Computed values

crystal & system & method & remark & result \\
\hline
the reaction Al(C2H5)Cl2* → Al(C2H5)Cl* + Cl* on Al/Ru-terminated RuAl(110) & - & r²SCAN+rVV10//rev-vdW-DF2 & the same calculation in rev-vdW-DF2 missed its lab check; the saddle is mainly another motion than the bond's breaking; the slab's lower magnetic state isn't used & forward barrier E$_{a}$,fwd, referenced to the adsorbed reactant 0.26 eV; apparent activation energy relative to the gas-phase reactant -2.43 eV \\
reaction SiCH3* → CH3* + Si* on Si-terminated IrSi(011) (axes b < a < c) precovered with 12.7 Si per nm² & cell cross-section 1.57 nm^2 & optB88-vdW//rev-vdW-DF2 & the same calculation in rev-vdW-DF2 missed its lab check on clean surfaces' barriers; the surface itself rearranges & forward barrier E$_{a}$,fwd, referenced to the adsorbed reactant 1.58 eV; reverse activation energy relative to the separately adsorbed products 1.84 eV \\
reaction H2* → 2 H* on Al-terminated Al3Ta(110) precovered with 21.5 H per nm² & cell cross-section 1.4 nm^2 & rev-vdW-DF2 & this method missed its lab check on clean surfaces' barriers; the barrier may be too high, as the path starts above the reactants' lowest state; the layer rearranges into a higher form than its reference, and a lower one may exist; the layer is metastable & forward barrier E$_{a}$,fwd, referenced to the adsorbed reactant 1.36 eV; apparent activation energy relative to the gas-phase reactant 1.27 eV; transition-state destabilisation relative to the clean surface, both energies referenced to the gas (positive = less stable) 0.33 eV \\
decomposition of surface-bound Al(CH$_{3}$)F$_{2}$ to surface-bound Al(CH$_{3}$)F and fluorine adatom on Pt(111) & - & r²SCAN+rVV10//rev-vdW-DF2 & the same calculation in rev-vdW-DF2 missed its lab check; a bond is so stretched that an adsorbate may be little more than its pieces; the top lies below the separated reactants or products & forward barrier E$_{a}$,fwd, referenced to the adsorbed reactant 1.32 eV \\
the reaction CH3CH2CH2* → CH3CHCH2* + H* on Co/Si-terminated CoSi2(110) & - & r²SCAN+rVV10//rev-vdW-DF2 & the same calculation in rev-vdW-DF2 missed its lab check & forward barrier E$_{a}$,fwd, referenced to the adsorbed reactant 0.58 eV \\
reaction Rh(Me-amd)(CO)2* → Rh(Me-amd)(CO)* + CO* on Rh(111) precovered with 5.7 NH per nm² & 1.57 nm² cell, Me-amd: N,N'-dimethylacetamidinate & r²SCAN+rVV10//rev-vdW-DF2 & the same calculation in rev-vdW-DF2 missed its lab check on clean surfaces' barriers; the slab's lower magnetic state isn't used & forward barrier E$_{a}$,fwd, referenced to the adsorbed reactant 0.27 eV; apparent activation energy relative to the gas-phase reactant -2.59 eV; transition-state destabilisation relative to the clean surface, both energies referenced to the gas (positive = less stable) 1.37 eV \\
reaction Ti(CH3CH(CH3)O)2* → Ti(CH3CH(CH3)O)* + CH3CH(CH3)O* on Si/Ti-terminated C54-TiSi2(131) (axes a < b < c) & - & optB88-vdW//rev-vdW-DF2 & the same calculation in rev-vdW-DF2 missed its lab check & forward barrier E$_{a}$,fwd, referenced to the adsorbed reactant 1.58 eV \\
reaction Ir(Me-amd)(CO)2* → Ir(Me-amd)(CO)* + CO* on Ir(111) precovered with 7.4 Si per nm² & 1.61 nm² cell, Me-amd: N,N'-dimethylacetamidinate & optB88-vdW//rev-vdW-DF2 & the same calculation in rev-vdW-DF2 missed its lab check on clean surfaces' barriers; the surface itself rearranges; the barrier may be far too high, as the path may not begin at the reactant's lowest pose & forward barrier E$_{a}$,fwd, referenced to the adsorbed reactant 1.88 eV \\
reaction chd* → cyclo[CH2CHCHCHCHCH]* + H* on Mo(110) precovered with 2.3 (Cp) per nm² & 1.75 nm² cell, chd: 1,3-cyclohexadiene & optB88-vdW//rev-vdW-DF2 & the same calculation in rev-vdW-DF2 missed its lab check on clean surfaces' barriers & forward barrier E$_{a}$,fwd, referenced to the adsorbed reactant 0.19 eV \\
dissociation of adsorbed CH$_{3}$CH$_{2}$OH into CH$_{3}$CH$_{2}$O* and H* on Ru(0001) bearing 1.3 1,5-cyclooctadiene per nm² & 1.59 nm² cell, cod: 1,5-cyclooctadiene & rev-vdW-DF2 & this method missed its lab check on clean surfaces' barriers & forward barrier E$_{a}$,fwd, referenced to the adsorbed reactant 0.55 eV; reverse activation energy relative to the separately adsorbed products 1.27 eV \\
reaction Al(iPr-amd)(C2H5)2* → Al(iPr-amd)(C2H5)* + C2H5* on Al/Cu-terminated θ-CuAl2(101) & iPr-amd: N,N'-diisopropylacetamidinate & optB88-vdW//rev-vdW-DF2 & the same calculation in rev-vdW-DF2 missed its lab check & forward barrier E$_{a}$,fwd, referenced to the adsorbed reactant 0.48 eV; apparent activation energy relative to the gas-phase reactant -0.77 eV \\
reaction Ni(CH2CHCH2)(Cp)* → Ni(Cp)* + CH2CHCH2* on Al/Ni-terminated NiAl(110) precovered with 12.8 Al per nm² & cell cross-section 0.94 nm^2 & r²SCAN+rVV10//rev-vdW-DF2 & the same calculation in rev-vdW-DF2 missed its lab check on clean surfaces' barriers; the surface itself rearranges; the barrier may be far too high, as the path may not begin at the reactant's lowest pose & forward barrier E$_{a}$,fwd, referenced to the adsorbed reactant 1.75 eV \\
the reaction Hf(HCl)(NH2)CpCl* → Hf(NH2)CpCl* + HCl* on Hf/N-terminated HfN(100) & - & optB88-vdW//rev-vdW-DF2 & the same calculation in rev-vdW-DF2 missed its lab check; a reactant or product has no intact minimum & forward barrier E$_{a}$,fwd, referenced to the adsorbed reactant 0.10 eV \\
reaction Al(dmap)I* → AlI* + dmap* on Al-terminated Ni2Al3(10-11) & dmap: 1-dimethylamino-2-propoxide & optB88-vdW//rev-vdW-DF2 & the same calculation in rev-vdW-DF2 missed its lab check; DFT didn't follow the whole path & forward barrier E$_{a}$,fwd, referenced to the adsorbed reactant 0.91 eV \\
elementary step CH$_{2}$C(CH$_{2}$)N* → CH$_{2}$C(CH)N* + H* on the Al/Cu-terminated η2-CuAl(001) surface, with cell axes ordered b < c < a & - & r²SCAN+rVV10//rev-vdW-DF2 & the same calculation in rev-vdW-DF2 missed its lab check & forward barrier E$_{a}$,fwd, referenced to the adsorbed reactant 2.19 eV \\
dissociation step *CH$_{3}$NH$_{2}$ → *CH$_{3}$ + *NH$_{2}$ on the (0001) facet of Ti$_{5}$Si$_{3}$ terminated by both Si and Ti & - & r²SCAN+rVV10//rev-vdW-DF2 & the same calculation in rev-vdW-DF2 missed its lab check; run without spin, with rev-vdW-DF2's change with spin added; the program warned about an electronic state & forward barrier E$_{a}$,fwd, referenced to the adsorbed reactant 1.33 eV; apparent activation energy relative to the gas-phase reactant -0.19 eV \\